Task: estimate the DFT (r2SCAN) result for Pd9Ga2Bi (space group P4/mmm).
Answer: N(EF) 0.68 per eV per atom